Computed values

Q: What does HSE06 hybrid DFT give for a P-vacancy complex (P_Ge–V_Ge) in diamond-cubic germanium (at the measured lattice, charge -2, spin 1/2, about Cs symmetry, nucleus: Ge with 4 Ge at 2.46 to 2.53 Å, 2.53 Å from the atom with the most spin, mean of 2 alike) (remark: probably depends on the cell's size; sensitive to the k-mesh; the isotropic part lacks core polarization)?
A: The isotropic hyperfine coupling A_iso of the ⁷³Ge nucleus is -28.6 MHz and the anisotropic ⁷³Ge hyperfine coupling constant b (A∥ = a + 2b) is -3.55 MHz.